- ordered Mg0.25Zn0.75Te (space group P3m1), (11-20) slab, thickness t = 4.3 Å: HSE valence band maximum below the vacuum level 6.27 eV
- In2GaAs2Sb (space group Pmm2): r²SCAN lattice parameter a 4.310 Å, lattice parameter b 4.326 Å, cell parameter along the c axis 18.42 Å
- PtTa5 (space group C2/m), (1 0 0) slab, thickness t = 19.3 Å: GGA-PBEsol γ_surf 3.63 J m⁻²
- W2Mo3S10 (space group Cm), sheet, 2 layers: rVV10 (remark: doubtful) electron affinity 4.43 eV
- Co3Ta (space group I4/mmm), (1 0 0) slab, thickness t = 7.2 Å: HISS calculated band gap E_g 0.00 eV
- Ga2Se3 (space group C2/m), neutral Se vacancy (site 3 of 3), 30-atom cell: HSE06+D3(BJ) calculated max. energy gap near E_F 2.150 eV, calculated HOMO-LUMO gap 2.150 eV; vs experiment: undoped Ga2Se3 (β, Cc): band gap = 1.96 eV (300 K, indirect, electroabsorption)
- delta-Pd2Al3 (space group P-3m1), Ge substituting for Al (11-fold site), 1 in 27: r2SCAN+SOC near-Fermi-level density of states (DOS, window half-width ≈ 0.4 eV) 0.223 states/eV per atom
- H4IN (space group P4/nmm): HSE06+D3 calculated minimum direct band gap 4.796 eV, direction-averaged hole mass m_h (harmonic mean) 1.589 m₀